Simulation summary

r²SCAN run on monoclinic Lu₅MgSc₅SiO₁₈ (130) surface (#8) finished: E_surf = 1.1 J m⁻²
r2SCAN+rVV10 run on RbInTe2 (C2/c), (001) surface finished: E_surf = 0.2 J m⁻²
r²SCAN run on Al3TaN4 (P3m1), (11-22) surface finished: E_surf = 2.2 J m⁻²
r²SCAN run on tetragonal VSi₄C₅ (132) surface (#82) (remark: may be polar) finished: E_surf = 2.6 J m⁻²
r²SCAN run on orthorhombic CaAu (111) surface (#63) finished: E_surf = 0.7 J m⁻²
r2SCAN+rVV10 run on tetragonal BaMgI₄ (121) surface (#88) finished: E_surf = 0.3 J m⁻²
r2SCAN+rVV10 run on trigonal CsAu₃S₂ (0001) surface (#164), a different cut (remark: may be polar) finished: E_surf = 0.5 J m⁻²
r²SCAN run on orthorhombic La₂RuPtAl₂ (011) surface (#26) finished: E_surf = 0.9 J m⁻²
r²SCAN run on trigonal NaY₂BiS₂ (0001) surface (#164) finished: E_surf = 0.5 J m⁻²
r²SCAN run on hexagonal ZrMnGe (112̄1) surface (#189) finished: E_surf = 1.7 J m⁻²
r²SCAN run on triclinic Li₃Cu₄O₈ (201̄) surface (#2) finished: E_surf = 0.3 J m⁻²
r2SCAN+rVV10 run on IrS2 (Pnma), (001) surface finished: E_surf = 0.2 J m⁻²